Calculated properties

When Al3InP4 (space group #38) (uniaxial [100] strain of +2.25%) is calculated with GFN1-xTB (tight binding), the atomic volume is 22.9 A^3/atom. When Sn3GeO8 (space group #71) is calculated with DFT (PBE), the atomic volume is 11.9 A^3/atom. We ran DFT (PBE) on Sc3In2N5 (space group R-3m) and found that its hole eff. mass (directional harmonic avg.) is 0.417 m_e. We ran DFT (PBEsol) on Bi2ScAlO6 (space group P4/mmm) (at 1.5 GPa) and found that its calculated band gap is 0.89 eV. When Cd2ZnTe3 (space group #119) ((001) plane strained biaxially by -1%) is calculated with DFT (PBE), the cell length a is 4.512 Å, the c is 19.65 Å, the theoretical density is 5.589 g/cm3, the mean nearest-neighbour distance is 2.764 Å, the shortest Zn–neighbor distance in the first coordination shell is 2.695 Å and the longest center-to-vertex distance in the Zn coordination polyhedron is 2.695 Å. When CaAl2 (Fd-3m) is measured, the formation enthalpy is -100 kJ/mol. When CaAl2 (space group #191) (input structure in space group P-3m1) is calculated with DFT (PBE), the formation energy from the elements is -0.26 eV per atom. We ran LAK on Hf2TiCN2 (space group I4mm) (remark: doubtful: it includes the strain energy of another functional's geometry) and found that its formation energy from the elements is -1.57 eV per atom. We ran r2SCAN meta-GGA on L10 MnPd (space group #123) (remark: not the ground state; doubtful) and found that its near-Fermi-level density of states (DOS, window half-width ≈ 0.2 eV) is 0.278 states/eV per atom. When unstrained AlSb (F-43m) is measured, the band gap is 1.6 eV (300 K). When AlSb ((001) plane strained biaxially by -1.5%) is calculated with B3PW91, the calculated band gap is 2.02 eV. When Li2SmNd (space group #225) is calculated with DFT (PBEsol), the calculated band gap is 0.00 eV. When LaKO2 (space group #194) is calculated with RPBE, the calculated lowest direct bandgap is 1.437 eV. When CoSe (space group P63/mmc) is calculated with AM05, the calculated band gap is 0.00 eV.